Relaxed structures from a DFT study of an In vacancy near the interface of Al2O3 on cation-terminated In0.5Ga0.5As(001)

They can include metastable forms and reference structures, such as a clean host or a free molecule. Learned potentials proposed many of the starting structures, and made any amorphous part.

A periodic cell (Al58As48Ga28H2In27O98, charge +1), relaxed in r2SCAN:
261
Lattice="11.849 0 0 0 11.7451 0 0.4268 0.5867 31.418" pbc="T T T"
In 6.579 5.757 0.06
Ga 9.078 3.295 0.181
In 11.555 6.679 0.253
O 8.343 10.707 0.328
Ga 3.066 3.284 0.409
In 6.378 0.011 0.629
Ga 3.04 9.248 0.919
Ga 9.395 9.346 1.084
As 4.486 4.912 1.61
As 1.727 1.617 1.654
As 10.315 4.821 1.666
As 7.694 7.559 1.741
As 7.62 1.954 1.76
As 1.514 7.661 1.876
As 4.552 10.662 2.074
In 0.135 3.208 2.954
In 11.476 9.334 2.957
In 5.87 3.358 3.205
Ga 3.051 6.189 3.208
Ga 2.947 0.384 3.341
Ga 8.937 6.137 3.301
In 6.069 8.924 3.29
Ga 8.705 0.668 3.528
As 1.674 4.647 4.582
As 1.499 10.525 4.556
As 4.402 1.803 4.722
As 10.403 1.908 4.69
As 7.555 4.684 4.723
As 4.346 7.627 4.735
As 10.334 7.654 4.682
As 7.639 10.544 4.679
In 11.922 0.301 6.139
Ga 3.016 3.254 6.149
In 0.108 6.157 6.081
Ga 2.911 9.123 6.095
In 5.989 0.288 6.164
Ga 8.943 3.272 6.197
In 5.979 6.17 6.199
Ga 9.01 9.088 6.187
As 1.654 1.784 7.61
As 7.601 1.754 7.626
As 4.376 4.693 7.632
As 10.34 4.731 7.605
As 1.649 7.628 7.606
As 7.575 7.673 7.629
As 4.329 10.564 7.565
As 10.328 10.591 7.625
Ga 3.019 0.308 9.065
Ga 8.957 0.288 9.101
In 5.991 3.231 9.095
In 11.898 3.233 9.097
Ga 3.025 6.172 9.074
Ga 8.96 6.189 9.068
In 5.935 9.119 9.082
In 11.901 9.094 9.087
As 4.389 1.758 10.544
As 1.645 4.732 10.539
As 7.604 4.723 10.535
As 1.647 10.581 10.529
As 7.573 10.562 10.54
As 10.322 1.746 10.57
As 4.392 7.599 10.557
As 10.323 7.612 10.563
In 6.029 0.329 12.016
Ga 3.013 3.256 11.97
Ga 8.969 3.257 12.001
Ga 2.984 9.068 11.957
Ga 8.928 9.065 12
In 11.917 0.275 12.06
In 6.026 6.17 12.059
In 11.922 6.165 12.075
As 4.382 10.525 13.339
As 1.643 1.844 13.459
As 7.611 1.837 13.476
As 4.396 4.674 13.465
As 10.343 4.662 13.533
As 1.65 7.668 13.536
As 10.287 10.503 13.471
As 7.636 7.611 13.557
Ga 3.061 0.295 14.721
Ga 8.975 0.314 14.869
Ga 3.04 6.141 14.915
In 5.97 9.158 14.88
In 5.948 3.214 14.995
Ga 9.003 6.087 15.048
In 11.778 9.008 15.044
In 11.922 3.238 15.088
As 1.598 10.712 16.168
As 4.488 1.478 16.313
As 7.456 10.776 16.29
As 4.49 7.576 16.362
As 10.359 1.598 16.471
As 7.634 4.556 16.507
As 1.766 4.723 16.473
As 10.369 7.448 16.668
Ga 2.889 9.07 17.377
Ga 8.747 9.119 17.482
Ga 3.072 2.921 17.611
In 6.411 6.456 17.775
In 0.43 0.497 17.97
Ga 8.877 2.839 17.98
O 1.524 8.014 18.127
In 6.094 0.403 18.256
In 0.496 6.196 18.292
O 7.372 8.171 18.381
O 1.624 2.128 18.565
O 7.863 1.508 18.907
O 4.355 3.341 18.92
H 9.644 3.72 19.003
O 2.812 10.045 19.055
O 8.75 10.168 19.111
O 3.394 6.032 19.49
O 4.356 0.712 19.58
Al 1.365 8.998 19.563
O 5.732 10.252 19.664
O 0.744 4.62 19.752
Al 4.604 4.848 19.763
O 6.102 5.83 19.777
Al 7.225 9.304 19.752
O 11.508 9.33 19.813
O 11.682 11.753 19.902
Al 1.172 2.953 20.057
Al 10.206 10.634 20.094
Al 4.049 10.797 20.112
Al 4.403 2.257 20.546
O 11.817 6.96 20.452
Al 8.053 1.485 20.722
O 11.493 2.495 20.829
O 6.306 2.216 20.888
O 2.302 8.334 20.916
Al 3.128 6.823 20.974
O 9.621 0.495 21.091
O 2.636 2.926 21.056
Al 0.487 5.514 21.231
O 7.225 8.222 21.197
Al 6.242 6.714 21.341
Al 11.03 8.339 21.316
O 4.781 4.039 21.357
O 9.623 9.56 21.411
O 8.6 3.101 21.497
Al 11.468 0.811 21.563
O 3.199 10.644 21.765
Al 10.329 3.281 21.947
Al 6.746 3.708 21.89
O 7.396 11.943 21.897
O 2.158 5.671 21.975
O 4.589 6.91 21.966
O 4.337 1.214 22.159
O 10.976 4.916 22.212
O 1.252 0.943 22.356
Al 3.112 4.077 22.4
O 6.961 5.452 22.366
Al 2.192 9.257 22.44
O 9.922 7.396 22.457
Al 8.528 8.569 22.497
O 0.374 9.044 22.491
Al 6.024 1.102 22.568
Al 9.032 11.498 22.785
Al 2.881 12.139 22.764
O 10.915 11.456 23.014
O 11.046 2.396 23.309
O 6.536 2.723 23.346
O 1.634 3.761 23.534
Al 10.274 6.016 23.464
O 2.95 8.108 23.59
O 4.198 4.716 23.707
O 8.59 9.985 23.674
Al 1.043 2.083 23.781
Al 3.891 6.557 23.769
Al 11.831 10.202 23.789
O 8.91 1.19 23.924
O 7.678 7.696 23.852
Al 7.241 6.011 24.072
O 1.811 10.317 24.052
O 6.265 0.465 24.322
O 2.756 1.334 24.294
O 8.957 5.19 24.276
O 11.755 6.352 24.419
Al 7.398 1.791 24.536
Al 1.226 5.133 24.618
O 5.397 6.811 24.666
Al 10.348 1.735 24.915
Al 2.445 8.963 25.058
Al 8.231 8.952 25.109
Al 5.079 4.489 25.228
O 2.658 5.993 25.172
O 11.004 9.503 25.18
O 12.122 1.578 25.311
O 6.814 4.745 25.265
O 6.417 9.544 25.396
O 9.489 7.566 25.624
Al 11.404 7.728 25.683
Al 3.659 1.371 25.798
Al 8.549 4.157 25.752
Al 5.483 8.136 25.843
Al 6.044 11.227 25.766
O 10.255 3.399 25.881
O 7.857 2.486 26.041
O 4.582 2.933 26.012
O 1.151 4.273 26.188
O 1.259 8.315 26.184
O 3.789 8.639 26.152
O 4.452 11.643 26.241
O 9.763 0.497 26.265
Al 10.311 10.496 26.643
O 8.626 9.722 26.727
O 12.12 11.113 26.838
Al 0.708 1.018 26.9
Al 2.675 5.116 26.864
O 4.541 5.273 26.851
Al 11.587 3.661 27.047
O 2.415 1.368 27.131
O 11.156 6.479 27.058
Al 9.386 6.659 27.12
O 6.602 7.499 27.115
O 6.924 11.977 27.208
Al 8.435 1.216 27.302
O 8.649 5.079 27.315
Al 2.732 7.956 27.502
Al 4.81 3.542 27.793
O 11.555 2.081 27.945
O 1.973 6.392 27.891
Al 5.621 6.316 28.123
Al 7.681 8.898 28.107
O 3.034 3.852 28.237
O 10.914 9.452 28.167
Al 0.652 10.137 28.21
Al 12.175 6.193 28.436
O 4.236 7.481 28.393
O 4.95 1.916 28.482
O 8.676 2.696 28.483
O 6.181 4.573 28.52
O 8.916 7.522 28.526
O 2.111 9.219 28.587
O 6.064 9.777 28.565
Al 5.721 11.746 28.589
Al 3.283 1.356 28.679
O 12.115 4.435 28.662
Al 7.926 4.277 28.77
O 9.449 12.159 28.876
O 3.976 11.525 29.092
Al 10.196 1.991 29.16
O 1.244 11.397 29.316
Al 1.753 3.775 29.498
Al 10.094 8.534 29.478
Al 5.132 8.559 29.468
O 8.56 9.593 29.551
O 11.478 7.166 29.669
Al 2.816 10.408 29.746
O 6.222 7.167 29.76
O 2.075 1.975 29.892
Al 8.47 11.241 29.997
O 6.84 11.986 29.994
O 8.25 4.809 30.467
O 3.999 9.286 30.604
O 10.527 2.728 30.666
H 4.559 3.112 30.947
O 2.1 4.677 30.91
As 1.16 0.708 30.983
O 10.672 8.96 31.161
O 2.376 11.147 31.389

A periodic cell (Al58As48Ga28H2In27O98, charge -2, net moment 1 μB), relaxed in r2SCAN:
261
Lattice="11.849 0 0 0 11.7451 0 0.4268 0.5867 31.418" pbc="T T T"
In 6.553 5.71 0.001
O 1.643 10.009 0.002
Ga 9.074 3.095 0.064
O 7.893 10.553 0.234
In 11.394 6.592 0.296
In 6.123 11.717 0.55
Ga 2.278 3.35 0.735
Ga 2.865 9.073 0.953
Ga 9.048 9.288 0.973
As 4.366 4.653 1.427
As 1.35 1.314 1.664
As 7.671 1.753 1.66
As 10.234 4.659 1.675
As 7.534 7.46 1.797
As 10.693 10.869 1.764
As 1.5 7.372 1.915
As 4.384 10.572 2.067
In 5.92 3.198 3.044
In 11.875 3.076 3.118
Ga 9.082 0.224 3.19
Ga 3.036 5.958 3.197
Ga 2.897 0.364 3.328
Ga 8.865 6.009 3.256
In 5.972 8.925 3.33
In 11.866 9.133 3.274
As 7.624 10.496 4.643
As 4.415 1.752 4.676
As 10.265 1.761 4.733
As 1.64 4.53 4.653
As 7.488 4.572 4.693
As 4.301 7.496 4.717
As 10.279 7.536 4.662
As 1.671 10.499 4.778
In 5.997 0.206 6.099
In 11.918 6.083 6.093
Ga 8.94 9.018 6.128
In 11.881 0.252 6.159
Ga 3.026 3.155 6.159
Ga 8.897 3.173 6.183
In 5.958 6.083 6.175
Ga 3.001 9.022 6.202
As 1.659 1.7 7.632
As 7.553 1.677 7.632
As 4.366 4.618 7.644
As 10.308 4.641 7.606
As 1.627 7.547 7.629
As 7.566 7.581 7.619
As 4.404 10.503 7.617
As 10.292 10.49 7.608
Ga 3.027 0.225 9.074
Ga 8.941 0.214 9.074
In 5.984 3.167 9.108
In 11.897 3.167 9.093
Ga 3.008 6.095 9.079
Ga 8.958 6.118 9.062
In 5.975 9.04 9.109
In 11.883 9.034 9.088
As 7.604 4.665 10.541
As 1.639 10.516 10.532
As 4.382 1.696 10.563
As 10.306 1.675 10.551
As 1.634 4.667 10.557
As 4.381 7.534 10.554
As 10.313 7.55 10.576
As 7.588 10.503 10.567
In 11.911 0.225 12.043
In 6.032 0.274 12.031
Ga 3.013 3.199 11.985
Ga 8.976 3.201 11.993
In 6.026 6.12 12.05
Ga 2.981 9.009 11.957
Ga 8.94 9.016 12.023
In 11.919 6.113 12.091
As 4.372 10.475 13.349
As 1.622 1.796 13.456
As 7.616 1.797 13.487
As 4.409 4.624 13.471
As 10.342 4.603 13.545
As 10.301 10.464 13.486
As 1.651 7.622 13.553
As 7.624 7.566 13.56
Ga 3.056 12.012 14.72
Ga 3.049 6.089 14.921
In 5.99 9.139 14.89
Ga 8.985 12.022 14.88
In 5.948 3.165 15.014
Ga 9.008 6.059 15.045
In 11.944 3.205 15.106
In 11.778 8.965 15.065
As 1.598 10.683 16.182
As 4.472 1.442 16.334
As 7.45 10.778 16.306
As 4.498 7.549 16.363
As 10.372 1.57 16.496
As 7.635 4.528 16.519
As 1.786 4.687 16.497
As 10.347 7.425 16.685
Ga 2.895 9.041 17.386
Ga 8.751 9.133 17.476
Ga 3.089 2.904 17.636
In 6.42 6.444 17.781
In 0.456 0.48 18
Ga 8.905 2.844 18.003
O 1.545 7.967 18.134
In 6.102 0.432 18.293
In 0.437 6.159 18.276
O 7.373 8.171 18.378
O 1.64 2.115 18.61
O 7.895 1.541 18.957
O 4.369 3.314 18.961
H 9.702 3.745 18.991
O 2.809 10.03 19.064
O 8.749 10.176 19.124
O 3.435 6.012 19.502
O 4.346 0.707 19.642
Al 1.37 8.953 19.56
Al 7.223 9.3 19.746
O 5.719 10.222 19.704
O 0.773 4.621 19.792
Al 4.635 4.826 19.788
O 6.134 5.81 19.793
O 11.523 9.336 19.804
O 11.702 11.76 19.945
Al 1.194 2.958 20.093
Al 10.216 10.644 20.103
Al 4.046 10.783 20.128
O 11.864 6.984 20.495
Al 4.403 2.243 20.605
Al 8.06 1.497 20.765
O 6.312 2.22 20.937
O 11.518 2.498 20.874
O 2.332 8.325 20.916
Al 3.151 6.811 20.975
O 9.623 0.503 21.113
O 2.646 2.934 21.107
O 7.253 8.215 21.188
Al 0.514 5.527 21.256
Al 6.261 6.716 21.346
Al 11.057 8.355 21.328
O 4.793 4.041 21.397
O 9.653 9.559 21.406
O 8.618 3.112 21.536
Al 11.499 0.819 21.598
O 3.221 10.648 21.783
Al 6.766 3.712 21.934
Al 10.35 3.293 21.987
O 2.186 5.671 21.999
O 4.608 6.917 21.964
O 7.403 11.972 21.967
O 4.339 1.22 22.235
O 11.003 4.929 22.236
O 1.296 0.959 22.429
Al 3.133 4.091 22.442
O 6.974 5.461 22.381
Al 2.217 9.264 22.423
O 9.948 7.41 22.461
Al 8.553 8.579 22.483
O 0.404 9.07 22.497
Al 6.027 1.118 22.645
Al 9.055 11.522 22.811
Al 2.907 12.098 22.874
O 10.942 11.465 23.005
O 11.056 2.411 23.349
O 6.571 2.729 23.395
Al 10.301 6.043 23.485
O 1.676 3.765 23.618
O 2.968 8.138 23.583
O 4.22 4.746 23.74
O 8.613 9.996 23.651
Al 1.061 2.098 23.822
Al 3.904 6.588 23.78
O 7.691 7.724 23.828
Al 11.869 10.237 23.792
O 8.94 1.164 23.987
O 1.857 10.367 24.027
Al 7.257 6.05 24.079
O 8.977 5.216 24.269
O 6.238 0.507 24.426
O 2.85 1.261 24.435
O 11.779 6.376 24.433
Al 7.435 1.796 24.599
O 5.405 6.915 24.636
Al 1.229 5.148 24.694
Al 10.362 1.77 24.994
Al 2.454 8.995 25.041
Al 8.244 8.975 25.083
Al 5.115 4.512 25.245
O 2.656 6.057 25.167
O 11.029 9.552 25.17
O 12.154 1.566 25.314
O 6.837 4.796 25.265
O 6.427 9.605 25.377
O 9.507 7.599 25.582
Al 11.43 7.787 25.688
Al 8.591 4.198 25.76
Al 5.465 8.217 25.838
O 10.318 3.457 25.886
Al 6.186 11.27 25.901
Al 3.74 1.398 25.96
O 7.952 2.546 26.038
O 4.671 2.965 26.069
O 1.279 8.364 26.155
O 3.785 8.787 26.158
O 1.167 4.374 26.308
O 9.83 0.56 26.368
Al 10.349 10.533 26.648
O 4.664 11.779 26.62
O 8.641 9.77 26.662
O 4.594 5.399 26.767
Al 0.771 1.032 26.898
Al 2.71 5.317 26.896
O 12.199 11.116 26.856
Al 11.57 3.71 27.133
O 11.172 6.592 27.056
Al 9.404 6.707 27.095
O 6.613 7.55 27.06
O 2.451 1.432 27.225
O 8.684 5.128 27.299
O 7.051 12.073 27.273
Al 8.537 1.354 27.479
Al 2.676 8.168 27.555
Al 4.887 3.615 27.81
O 11.649 2.119 27.923
O 1.953 6.564 27.919
Al 7.665 8.95 28.028
Al 5.617 6.386 28.071
O 10.879 9.511 28.17
O 3.239 4.205 28.253
O 4.224 7.585 28.349
Al 12.167 6.286 28.449
O 6.035 9.81 28.436
Al 0.514 10.386 28.441
Al 5.525 11.941 28.445
O 6.191 4.675 28.512
O 8.893 7.566 28.48
O 4.809 2.037 28.59
O 8.451 2.724 28.573
O 2.048 9.488 28.644
O 11.874 4.566 28.713
Al 7.936 4.316 28.758
Al 3.108 1.509 28.902
H 2.682 3.714 28.913
O 9.446 12.226 29.02
O 3.799 11.673 29.268
Al 10.992 1.251 29.389
Al 5.204 8.603 29.422
O 8.506 9.661 29.448
O 0.412 11.791 29.443
Al 10.033 8.57 29.459
O 6.246 7.179 29.695
O 11.501 7.277 29.672
O 2.062 2.583 29.798
Al 8.239 11.294 29.898
O 6.621 12.051 29.895
Al 2.918 10.351 29.957
Al 0.642 3.597 30.113
O 10.96 2.699 30.547
O 8.328 4.822 30.452
O 4.179 9.255 30.646
O 1.366 4.772 31.209
O 10.383 8.774 31.211

A periodic cell (Al58As48Ga28H2In27O98, charge -1), relaxed in r2SCAN:
261
Lattice="11.849 0 0 0 11.7451 0 0.4268 0.5867 31.418" pbc="T T T"
In 6.553 5.713 -0.002
O 1.641 10.005 0.003
Ga 9.074 3.095 0.061
O 7.899 10.556 0.233
In 11.396 6.592 0.293
In 6.126 11.716 0.549
Ga 2.276 3.349 0.729
Ga 2.868 9.072 0.95
Ga 9.054 9.291 0.97
As 4.366 4.653 1.433
As 1.354 1.313 1.671
As 7.673 1.752 1.664
As 10.235 4.66 1.678
As 7.54 7.46 1.8
As 10.698 10.87 1.771
As 1.502 7.372 1.917
As 4.387 10.572 2.068
In 5.923 3.198 3.045
In 11.877 3.079 3.118
Ga 9.083 0.226 3.193
Ga 3.037 5.958 3.2
Ga 2.904 0.364 3.333
Ga 8.869 6.009 3.26
In 5.975 8.926 3.329
In 11.872 9.131 3.276
As 4.421 1.754 4.688
As 10.269 1.763 4.739
As 1.642 4.53 4.663
As 7.492 4.57 4.7
As 4.306 7.498 4.722
As 10.284 7.539 4.673
As 7.627 10.495 4.653
As 1.676 10.498 4.785
In 6.003 0.207 6.107
In 11.924 6.085 6.101
Ga 8.945 9.02 6.138
In 11.885 0.253 6.157
Ga 3.031 3.156 6.167
Ga 8.901 3.173 6.188
In 5.962 6.084 6.174
Ga 3.007 9.021 6.205
As 1.663 1.696 7.643
As 7.564 1.675 7.649
As 10.309 4.643 7.618
As 1.639 7.547 7.644
As 7.571 7.576 7.63
As 4.405 10.505 7.629
As 10.297 10.499 7.623
As 4.372 4.624 7.657
Ga 3.03 0.224 9.084
Ga 8.95 0.216 9.092
In 5.986 3.166 9.109
In 11.904 3.171 9.093
Ga 3.018 6.097 9.094
Ga 8.96 6.117 9.072
In 5.984 9.043 9.109
In 11.889 9.035 9.088
As 4.385 1.7 10.573
As 10.322 1.684 10.575
As 1.641 4.665 10.568
As 7.603 4.661 10.558
As 4.397 7.541 10.574
As 10.32 7.552 10.583
As 1.642 10.512 10.55
As 7.595 10.499 10.581
In 6.038 0.277 12.027
Ga 3.016 3.199 11.991
Ga 8.978 3.202 12.007
Ga 2.991 9.013 11.968
Ga 8.949 9.012 12.027
In 11.923 0.227 12.065
In 6.032 6.118 12.07
In 11.925 6.116 12.088
As 4.383 10.482 13.359
As 1.642 1.797 13.484
As 7.621 1.79 13.495
As 4.402 4.627 13.488
As 10.303 10.46 13.499
As 10.349 4.613 13.556
As 1.658 7.619 13.557
As 7.644 7.56 13.58
Ga 3.069 12.005 14.74
Ga 3.051 6.1 14.931
In 5.988 9.124 14.888
Ga 8.99 12.021 14.886
In 5.964 3.175 15.011
In 11.93 3.198 15.112
Ga 9.014 6.047 15.066
In 11.8 8.972 15.063
As 1.604 10.692 16.195
As 4.492 1.454 16.34
As 7.458 10.756 16.302
As 4.506 7.546 16.373
As 10.365 1.563 16.506
As 7.641 4.525 16.533
As 1.775 4.692 16.495
As 10.381 7.42 16.685
Ga 2.92 9.057 17.382
Ga 8.769 9.11 17.485
Ga 3.089 2.906 17.645
In 6.426 6.439 17.791
In 0.448 0.484 18.011
Ga 8.883 2.817 18.008
O 1.551 8.002 18.128
In 6.099 0.401 18.279
In 0.516 6.187 18.303
O 7.391 8.162 18.383
O 1.639 2.118 18.602
O 7.853 1.506 18.943
O 4.365 3.33 18.954
H 9.661 3.693 19.026
O 2.842 10.043 19.059
O 8.77 10.175 19.105
O 3.394 6.014 19.498
O 4.371 0.718 19.622
Al 1.387 8.999 19.554
Al 7.247 9.304 19.745
O 5.754 10.26 19.665
O 0.745 4.617 19.768
Al 4.609 4.84 19.792
O 6.104 5.827 19.791
O 11.536 9.345 19.797
O 11.707 11.768 19.954
Al 1.185 2.957 20.087
Al 10.223 10.652 20.109
Al 4.067 10.8 20.132
O 11.838 6.965 20.449
Al 4.408 2.254 20.604
Al 8.041 1.493 20.764
O 6.306 2.234 20.929
O 11.509 2.504 20.862
O 2.316 8.331 20.905
Al 3.128 6.813 20.98
O 9.61 0.5 21.101
O 2.638 2.939 21.095
Al 0.489 5.518 21.246
O 7.238 8.223 21.184
Al 11.055 8.348 21.309
O 4.777 4.045 21.393
Al 6.247 6.722 21.351
O 9.645 9.541 21.38
O 8.61 3.106 21.528
Al 11.492 0.834 21.616
O 3.23 10.645 21.772
Al 6.764 3.713 21.936
Al 10.339 3.29 21.985
O 2.157 5.667 21.985
O 4.59 6.915 21.957
O 7.388 11.971 21.96
O 4.334 1.214 22.22
O 10.99 4.925 22.233
O 1.297 0.958 22.424
Al 3.119 4.094 22.441
O 6.964 5.463 22.374
O 9.951 7.403 22.446
Al 2.212 9.265 22.419
Al 8.554 8.573 22.476
O 0.397 9.061 22.484
Al 6.017 1.115 22.655
Al 9.043 11.527 22.811
Al 2.903 12.091 22.874
O 10.931 11.454 22.99
O 11.055 2.384 23.327
O 6.563 2.727 23.392
Al 10.293 6.046 23.488
O 1.668 3.764 23.613
O 2.96 8.135 23.575
O 8.612 9.993 23.637
O 4.211 4.748 23.736
Al 1.069 2.092 23.826
Al 3.898 6.59 23.789
O 7.693 7.721 23.817
Al 11.86 10.229 23.782
O 8.931 1.167 23.981
O 1.853 10.367 24.008
Al 7.249 6.05 24.077
O 8.968 5.212 24.26
O 6.232 0.505 24.425
O 2.85 1.261 24.43
O 11.775 6.375 24.428
Al 7.428 1.798 24.603
O 5.406 6.92 24.627
Al 1.224 5.148 24.694
Al 10.358 1.767 24.992
Al 2.45 8.997 25.036
Al 8.243 8.973 25.076
Al 5.108 4.506 25.243
O 2.651 6.059 25.163
O 11.024 9.55 25.162
O 12.15 1.566 25.311
O 6.83 4.792 25.258
O 6.428 9.604 25.369
O 9.505 7.593 25.571
Al 11.429 7.787 25.685
Al 8.587 4.198 25.756
Al 5.465 8.219 25.837
O 10.318 3.458 25.871
Al 6.183 11.266 25.902
Al 3.736 1.396 25.963
O 7.95 2.547 26.038
O 4.668 2.961 26.066
O 1.276 8.367 26.148
O 3.783 8.787 26.149
O 1.166 4.373 26.304
O 9.825 0.559 26.361
Al 10.347 10.532 26.645
O 4.66 11.775 26.617
O 8.641 9.767 26.656
O 4.59 5.399 26.76
O 12.196 11.115 26.847
Al 0.766 1.032 26.898
Al 2.708 5.317 26.896
Al 11.565 3.712 27.128
O 11.171 6.593 27.052
Al 9.402 6.707 27.09
O 6.613 7.549 27.055
O 2.446 1.431 27.224
O 8.684 5.127 27.294
O 7.048 12.074 27.27
Al 8.536 1.352 27.48
Al 2.675 8.169 27.551
Al 4.886 3.612 27.809
O 11.641 2.121 27.917
O 1.95 6.566 27.914
Al 7.665 8.949 28.025
Al 5.616 6.385 28.067
O 10.878 9.511 28.167
O 3.239 4.206 28.251
O 4.224 7.586 28.341
Al 12.165 6.288 28.446
O 6.034 9.81 28.43
Al 0.513 10.387 28.435
Al 5.523 11.938 28.446
O 6.19 4.674 28.506
O 8.893 7.566 28.476
O 4.806 2.034 28.587
O 8.455 2.724 28.573
O 2.046 9.488 28.64
O 11.873 4.566 28.709
Al 7.935 4.315 28.756
Al 3.104 1.507 28.902
H 2.682 3.715 28.912
O 9.446 12.224 29.015
O 3.796 11.672 29.268
Al 10.99 1.253 29.385
Al 5.203 8.603 29.419
O 8.505 9.659 29.446
O 0.416 11.796 29.432
Al 10.033 8.57 29.457
O 6.244 7.178 29.693
O 11.499 7.276 29.67
O 2.061 2.585 29.8
Al 8.24 11.292 29.897
O 6.621 12.049 29.895
Al 2.914 10.35 29.956
Al 0.64 3.599 30.11
O 10.959 2.7 30.546
O 8.324 4.821 30.453
O 4.178 9.255 30.644
O 1.362 4.773 31.21
O 10.386 8.775 31.21
